Computed values

rev-vdW-DF2 run on ordered Sc₀.₅Al₀.₅N (P3m1, trigonal) finished: formation energy from the elements = -1.63 eV atom⁻¹
DFT (PBEsol) run on LaRhSi₃ (I4mm, tetragonal) finished: formation energy from the elements = -0.91 eV atom⁻¹
revPBE run on NbWCN (P3m1, trigonal) finished: formation energy from the elements = -0.33 eV atom⁻¹
DFT-LDA run on TiWN (P4/nmm, tetragonal) (remark: doubtful: it includes the strain energy of another functional's geometry) finished: formation energy from the elements = -0.69 eV atom⁻¹
DFT (PBEsol) run on CaC₆ (Pm3̄m, cubic) finished: formation energy from the elements = 1.91 eV atom⁻¹
PET-OMAD-S (machine-learned potential) run on NbCu (P63/mmc) finished: formation energy from the elements = 0.57 eV atom⁻¹
PET-OMAD-S (machine-learned potential) run on Nb6SnSb (Pm-3) finished: formation energy from the elements = -0.28 eV atom⁻¹
SevenNet-0 (machine-learned potential) run on NbAlC (P4/nmm, tetragonal) finished: formation energy from the elements = -0.31 eV atom⁻¹
WC run on TiCuAl₂ (P6̄m2, hexagonal) (remark: doubtful: it includes the strain energy of another functional's geometry) finished: formation energy from the elements = -0.25 eV atom⁻¹
r2SCAN meta-GGA run on TaNbGe (P3m1, trigonal) finished: formation energy from the elements = 0.02 eV atom⁻¹
r2SCAN meta-GGA run on HfTiNbN3 (I4mm) finished: formation energy from the elements = -1.66 eV atom⁻¹
DFT-LDA run on Cd₂ZnTe₃ (I4̄m2, tetragonal) finished: formation energy from the elements = -0.34 eV atom⁻¹